Ba2FeScO5 [Cmc21] | r2SCAN+U | avg. Bader vol. (Ba) 22.7 Å^3 | avg. Bader vol. (Fe) 9.7 Å^3 | avg. Bader vol. (Sc) 8.9 Å^3 | avg. Bader vol. (O) 15.3 Å^3
CsCeSiSe4 [P212121] | r2SCAN+rVV10 | average volume per atom 31 A^3/atom
NiSb2Zr2 [P6_3/mmc] | DFT-r2SCAN | volume-normalised absorption cross-section of a small spherical particle in water over 400–700 nm 15 μm²/μm³ | volume-normalised absorption cross-section of a small spherical particle in water over 700–1350 nm 5.8 μm²/μm³
C15H23NO [C2] | r2SCAN+rVV10 shifted to the HSE06 gap | direct absorption edge (α = 1 μm⁻¹) 5.14 eV | theoretical optical absorption onset relative to Eg 0.04 eV | direct absorption edge (α = 10 μm⁻¹) 5.27 eV | absorption coefficient at 589 nm from direct transitions 0.00 per μm | maximum theoretical PV efficiency for a 0.5-micrometer-thick absorber (direct absorption only) 0.0 %
Au2In8Rh3 [Cmmm] | DFT-r2SCAN | average volume per atom 21 A^3/atom
Ca2Mg2Sr [P4/mbm] | DFT-r2SCAN | wavelength of the reflectance dip 630 nm | reflectance at the dip minimum 62 %
BaCo2O7Sn2 [C2/m] | r2SCAN+U | C46 -3.4 GPa
AlBa3Sn3 [C2/m] | DFT-r2SCAN | plasma energy ħω_p 1.13 eV | rms band velocity at the Fermi level 2.61 ×10⁵ m/s | λ × ρ0 113 ×10⁻¹⁶ Ω m² | smallest principal plasma frequency 0.67 eV | plasma frequency along the direction where it is highest 1.59 eV | resistivity–mean free path product along the best axis 64.1 ×10⁻¹⁶ Ω m²